Simulation summary

[r2SCAN molecular dynamics] rearranged form of bare β-Si3N4(0001), one impact of a neutral 25 eV Ar atom, incident along the normal, aimed at a point 0.1 Å from the middle of the widest gap between the top atoms, on a line that passes 0.24 Å from N 1.7 Å below the top and 1.54 Å from Si 1.9 Å below the top, slab at 0 K, depths below the host's highest atom, negative above it (remark: one trajectory, not a mean): potential energy gained by the system at time 243.5 fs = 4.64 eV
[ωB97M-V/C-PCM//B3LYP-D4] F⁻-induced Si-O bond rupture with NH4⁺ present in the Si(OSiH3)3-OH cluster model of SiO2 in aqueous media, 3 extra explicit H2O, [preassociated etchant] = 1 M, associative mechanism (remark: this method missed its lab check): Gibbs free energy of the intermediate (adduct) relative to the separated reactants at 25 °C = 23.5 kJ mol⁻¹, ΔG(TS2, Si–O cleavage + H transfer) vs. separated reactants at 25 °C = 54.5 kJ mol⁻¹, Gibbs free energy of the product complex relative to the separated reactants at 25 °C = 41.0 kJ mol⁻¹
[r2SCAN+rVV10] a-Al2O3 with 7.2 F atoms/nm², etch step *AlF2 + *O + HF(g) + H2O(g) → *AlF2-F + *O-H + H2O(g), where F is shared with Al (HF splitting its H-F bond over AlF2 and O, with H2O as the proton's relay), starting bonds around the site's Al atom, in Å: r(Al–F) = 1.65 and 1.72, r(Al–O) = 1.79 and 1.82, lateral cell area 1.11 nm² (remark: one patch of a glass that a learned potential made; one site of one small amorphous model; other bonds change too; the surface is metastable, as it has a lower form): zero-point correction ΔE_ZPE to the energy of reaction from isolated reactants to isolated products = 0.11 eV
[rev-vdW-DF2] the reaction Si2Cl6* → SiCl2SiCl3* + Cl* on Ni/Si-terminated NiSi(111) precovered with 0.6 iPr-dad per nm², 1.54 nm² cell, iPr-dad: 1,4-diisopropyl-1,4-diazabutadiene (remark: this method missed its lab check on clean surfaces' barriers): ETS − EIS, with the adsorbed reactant as initial state = 0.55 eV, transition-state energy relative to the gas-phase reactant = -0.11 eV
[r2SCAN ΔSCF] metal-insulator-metal stack of monoclinic (010) ZrO2 with (001) TiN electrodes and an additional oxygen dose of 5.5 × 10¹⁴ atoms/cm², added O atom (bonded to 3 Zr at 2.08 to 2.10 Å; 4.3 Å into the monoclinic ZrO2(010) from the electrode's outer plane) at interstitial O (4.3 Å into the monoclinic ZrO2(010) from the electrode's outer plane) in a stack (remark: atoms' shifts narrowly missed their lab check; one small model of the interface; includes a wider rearrangement of the stack; the oxide's binding energies are probably too high): O 1s BE (vs. EF, calibrated to one measured line) = 530.47 eV
[HSE06-D3//r2SCAN+rVV10] acetic acid adsorbed on bare tetragonal SrTiO3(001), TiO2-ended, coverage 0.83 per nm², reacted: split into C2H3O2 (on Ti) and H (on O), 1 O-H bond opened (remark: the real surface's reconstruction is left out; other products may be lower): reaction energy for chemisorption from the gas, with reaction at the surface (negative = exothermic) = -2.34 eV
[PBEsol on HSE06 geometries] wurtzite aluminum nitride in P6_3mc, Y dopant on an Al site next to a B dopant on an Al site, charge +1, spin 1/2, about Cs symmetry, nucleus: Al with 4 N at 1.87 to 1.94 Å, 1.94 Å from the atom with the most spin: ²⁷Al nuclear quadrupole coupling constant (NQCC) = 5.86 MHz, local spin population from Voronoi analysis = 0.002 electrons
[r²SCAN] cubic cobalt aluminide in Pm-3m, fully relaxed (112)[-1-11] shear deformation: strain perpendicular to the slip plane at a shear strain of 1.4% = 0.1 %, strain perpendicular to the slip plane at a shear strain of 3.5% = 0.5 %, strain perpendicular to the slip plane at a shear strain of 7% = 1.1 %, strain perpendicular to the slip plane at a shear strain of 10.5% = 1.8 %, strain perpendicular to the slip plane at a shear strain of 14% = 2.6 %, strain perpendicular to the slip plane at a shear strain of 17.5% = 3.4 %